Computed values

| Crystal | Space group | Theory | Remark | Heat of formation [eV atom⁻¹] |
|---|---|---|---|---|
| Pb6HfO8 | Fm-3m | OFR2 | - | -1.52 |
| ordered In$_{2}$Se$_{2.5}$S$_{0.5}$ | Cm, monoclinic | optB88-vdW | doubtful: it includes the strain energy of another functional's geometry | -0.56 |
| CuHgAs | P63mc | PET-MAD-S 1.6 (machine-learned potential) | - | 0.15 |
| Li$_{4}$BaAs$_{2}$ | R$\bar{3}$m, rhombohedral | DFT-PBEsol | - | -0.85 |
| Hf$_{2}$TiSe$_{4}$S$_{2}$ | P$\bar{1}$, triclinic | optB86b-vdW | doubtful: it includes the strain energy of another functional's geometry | -1.39 |
| Ta$_{3}$Pd$_{2}$ | I4/mmm, tetragonal | revTPSS | - | -0.29 |
| SnMg$_{3}$SeTe$_{3}$ | Pmm2, orthorhombic | DFT-PBEsol | - | -0.65 |
| Mg$_{2}$IrCu$_{3}$ | R$\bar{3}$m, rhombohedral | mBEEF | - | -0.26 |
| CsKH$_{2}$I$_{4}$ | I422, tetragonal | DFT (LDA) | - | -1.08 |
| Nb$_{3}$Ru$_{4}$Al | Cmmm, orthorhombic | SevenNet-0 (machine-learned potential) | doubtful: it relaxed to a cell whose proportions differ from the given one's by over 8% | -0.42 |
| Sc$_{2}$SiS | R$\bar{3}$m, rhombohedral | DFT-r2SCAN | - | -1.45 |
| ScZn2Ga | P4/mmm | PET-OMat-S (machine-learned potential) | - | -0.38 |
| CoNiSi$_{2}$ | Pmn2$_{1}$, orthorhombic | DFT-PBEsol | - | -0.62 |
| Ti$_{2}$WPd$_{3}$Ge$_{3}$ | Amm2, orthorhombic | DFT-PBEsol | - | -0.50 |
| RbCdIrBrCl$_{5}$ | P1, triclinic | MACE-MPA-0+D3(BJ) (machine-learned potential) | - | -1.19 |
| Ba$_{2}$Mg$_{3}$Al | R$\bar{3}$m, rhombohedral | mBEEF | - | -0.10 |